Calculated properties

| Formula | Symmetry | Case | Functional | Remark | Result |
|---|---|---|---|---|---|
| zinc-blende GaSb | F-43m | - | DFT-HSE06 | - | on-site IFC of Ga (isotropic) 8.3 eV/Å² |
| cubic boron monoarsenide | No. 216 | gallium dopant on a boron site (GaB), electrically neutral | DFT-r2SCAN | - | on-site IFC of Ga (isotropic) 17.6 eV/Å² |
| β-Ga2O3 | C2/m | octahedral Ga site | DFT-HSE06 | - | on-site force constant of Ga along the softest direction 13.3 eV/Å²; intermediate principal value of the onsite force-constant tensor Φ_ii of the gallium atom 17.4 eV/Å²; on-site spring constant k_max of gallium in the direction of greatest stiffness 19.4 eV/Å² |
| 4H-carborundum | No. 186 | gallium dopant on a carbon site (GaC), polytype 4H, C h-site, defect charge +2, spin 2S = 3 | DFT-PBEsol | its small supercell probably lowers the symmetry; from a small supercell, whose images affect the defect strongly | on-site force constant of Ga along the softest direction 14.6 eV/Å²; intermediate principal value of the onsite force-constant tensor Φ_ii of the gallium atom 14.9 eV/Å²; on-site spring constant k_max of gallium in the direction of greatest stiffness 15.0 eV/Å² |